Calculated properties

Li4Al4Si4H (space group R3m) by r2SCAN meta-GGA -> mass density 1.98 g cm⁻³, cohesion energy 3.32 eV/atom, N(E$_{F}$) 0.183 per eV per atom
Mg3Ti2O5 (space group I4/mmm) by r2SCAN meta-GGA -> mass density 4.38 g cm⁻³, energy above the convex hull of competing phases 97 meV/atom, cohesion energy 5.68 eV/atom, N(E$_{F}$) 0.26 per eV per atom
Ti$_{2}$IrGa$_{8}$ intermetallic (space group P4/mmm, No. 123) by r2SCAN meta-GGA -> mass density 8.02 g cm⁻³, energy above the convex hull of competing phases 61 meV/atom, cohesion energy 3.93 eV/atom, N(E$_{F}$) 0.40 per eV per atom
Ir3Te4Se2 (space group P-1) by r2SCAN meta-GGA -> mass density 9.60 g cm⁻³, cohesion energy 4.28 eV/atom, N(E$_{F}$) 0.21 per eV per atom
delafossite AgCoO2 (space group R-3m) by r²SCAN+rVV10 -> mass density 7.67 g cm⁻³, energy above the convex hull of competing phases -106 meV/atom, cohesion energy 4.50 eV/atom
Ca$_{2}$SiS$_{4}$ (space group Fd$\bar{3}$m, No. 227) by r2SCAN meta-GGA -> mass density 2.50 g cm⁻³, energy above the convex hull of competing phases 195 meV/atom, cohesion energy 4.53 eV/atom
rhombohedral LaGaO3 (space group R-3c) by r2SCAN meta-GGA -> mass density 7.23 g cm⁻³, energy above the convex hull of competing phases -15 meV/atom, cohesion energy 6.02 eV/atom; vs experiment: LaGaO3 (perovskite, Pnma): density 7.208 g/cm³ (from unit-cell volume)
TaGa$_{3}$ intermetallic (space group I4/mmm, No. 139) by r2SCAN meta-GGA -> mass density 10.41 g cm⁻³, energy above the convex hull of competing phases 5 meV/atom, cohesion energy 4.32 eV/atom, N(E$_{F}$) 0.16 per eV per atom
SrAl2B2O7 (space group Cmcm) by r2SCAN meta-GGA -> mass density 3.40 g cm⁻³, energy above the convex hull of competing phases 21 meV/atom, cohesion energy 6.50 eV/atom
cesium indium bromide (CsIn$_{3}$Br$_{4}$) (space group Pmmn, No. 59) by r²SCAN+rVV10 -> mass density 4.76 g cm⁻³, energy above the convex hull of competing phases 34 meV/atom, cohesion energy 2.88 eV/atom
lead tantalum niobium oxide (Pb$_{3}$Ta$_{2}$Nb$_{2}$O$_{13}$) (space group Pmma, No. 51) by r2SCAN meta-GGA -> mass density 7.74 g cm⁻³, energy above the convex hull of competing phases 0 meV/atom, cohesion energy 6.28 eV/atom
Cs$_{3}$HF$_{2}$ (space group I4/mmm, No. 139) by r²SCAN+rVV10 -> mass density 4.43 g cm⁻³, energy above the convex hull of competing phases 7 meV/atom, cohesion energy 3.11 eV/atom